Computed values

Task: estimate the PBE0-D3(BJ) result for the gas-phase reaction TiF2(OH)2 → TiF(OH)2 + F.
Answer: Ti-F bond distance to the departing ligand in the reactant complex 1.761 Å, summed Wiberg-Mayer bond order to the departing ligand 0.84, relaxed bond stiffness (inverse compliance) of the bond being cleaved 429 N/m, net Bader charge on the leaving group in the reactant -0.65 e and vertical electronic dissociation energy (unrelaxed fragments) 589 kJ/mol